Simulation summary

crystal, symmetry, system, theory, remark, result
UMoC₂, #62, "(001) face, film thickness 16.5 Å", DFT-r2SCAN, -, density of states within about 0.2 eV of the Fermi level 0.944 states/eV per atom
Ru₂CoAl₃, #123, "(101) face, film thickness 11.1 Å", DFT-PBEsol, -, density of states within about 0.2 eV of the Fermi level 0.755 states/eV per atom
Ta₄FeRh, #124, "(101) face, film thickness 3.9 Å", DFT-PBEsol, -, density of states within about 0.2 eV of the Fermi level 1.113 states/eV per atom
Ru4Pt, P63/mmc, -, r2SCAN+rVV10+SOC, -, density of states within about 0.2 eV of the Fermi level 0.932 states/eV per atom
TiRuRhZn, -, "(110)-oriented slab, t ≈ 8 Å, outermost Rh atoms replaced with Pd", DFT-r2SCAN, doubtful, density of states within about 0.2 eV of the Fermi level 0.546 states/eV per atom
MgPd₂As, -, "(001)-oriented slab, slab thickness of about 8 Å, surface indexed in the ordered cell", DFT (LDA), -, density of states within about 0.2 eV of the Fermi level 0.463 states/eV per atom
NbW₂S₃Te₃, #8, "2D form, 2-layer", optB86b-vdW, -, density of states within about 0.2 eV of the Fermi level 0.433 states/eV per atom
Fe₈Si, #139, "(110) face, film thickness 10.3 Å", vdW-DF-cx, -, density of states within about 0.2 eV of the Fermi level 1.085 states/eV per atom; spin polarisation near the Fermi level -22.20 %; largest spin moment on one atom 2.559 μB
Mo₂RuNi, #139, "(100) face, film thickness 5.7 Å", DFT-PBEsol, -, density of states within about 0.2 eV of the Fermi level 1.117 states/eV per atom
Nb₂Au, #129, "(100) face, film thickness 10.1 Å", DFT-HSE06, -, density of states within about 0.2 eV of the Fermi level 0.652 states/eV per atom
triiron aluminide, -, "(101̄0)-oriented slab, ~9 Å thick ({10-10} of the parent hexagonal lattice), outermost Fe replaced by Ru", DFT-r2SCAN, -, density of states within about 0.2 eV of the Fermi level 0.762 states/eV per atom; spin polarisation near the Fermi level -40.75 %; largest spin moment on one atom 2.623 μB
Hf6ZnSn2, -, "(10-10) film, about 13 Å thick (on the ordered crystal's own axes), with Sb for the outermost Sn", DFT-HSE06, -, density of states within about 0.2 eV of the Fermi level 0.620 states/eV per atom
MnCuGa, #189, "(101̄0) face, film thickness 20.1 Å", DFT-PBEsol, -, density of states within about 0.2 eV of the Fermi level 0.586 states/eV per atom; spin polarisation near the Fermi level -41.75 %; largest spin moment on one atom 3.464 μB
NiAl₂, -, "(100)-oriented slab, ~8 Å thick ({100} of the parent tetragonal lattice)", HLE17, -, density of states within about 0.2 eV of the Fermi level 0.333 states/eV per atom
La8Ag2Al, C2/m, "(010) surface, 7.7 Å film", DFT-r2SCAN, "doubtful: the cells may differ in a second way, such as a distortion that only some of them made, so their differences needn't come from the stated change", density of states within about 0.2 eV of the Fermi level 1.303 states/eV per atom
Pd₂Te₃, #167, "(101̄1) face, film thickness 11.5 Å", DFT-PBEsol, -, density of states within about 0.2 eV of the Fermi level 0.527 states/eV per atom
SrPdGa₂, #166, -, r2SCAN-L, -, density of states within about 0.2 eV of the Fermi level 0.796 states/eV per atom; mean Fermi velocity 4.541 10⁵ m/s
Ti5Zn4Al, P4/mmm, -, DFT-HSE06, -, density of states within about 0.2 eV of the Fermi level 0.352 states/eV per atom; spin polarisation near the Fermi level 16.42 %; largest spin moment on one atom 0.883 μB
LaNi3Zn2, -, "(110) film, about 12 Å thick (on the ordered crystal's own axes), with Co for the outermost Ni", DFT-PBEsol, -, density of states within about 0.2 eV of the Fermi level 0.731 states/eV per atom; spin polarisation near the Fermi level -17.88 %; largest spin moment on one atom 0.931 μB
SrRh₂Ga₂, #139, -, DFT-HSE06, -, density of states within about 0.2 eV of the Fermi level 0.222 states/eV per atom
Ta2WMo6, C2/m, -, DFT-HSE06, -, density of states within about 0.2 eV of the Fermi level 0.377 states/eV per atom
L21 MnRh₂Al, -, "(110) face, film thickness 6.3 Å", r2SCAN+rVV10, -, density of states within about 0.2 eV of the Fermi level 0.591 states/eV per atom; largest spin moment on one atom 4.190 μB
TiWSi, Pnma, "(100) surface, 10.0 Å film", DFT-r2SCAN, -, density of states within about 0.2 eV of the Fermi level 0.650 states/eV per atom
Ca₃Pd, -, "(010)-oriented slab, t ≈ 10 Å, outermost Ca atoms replaced with Ba", DFT-r2SCAN, -, density of states within about 0.2 eV of the Fermi level 0.825 states/eV per atom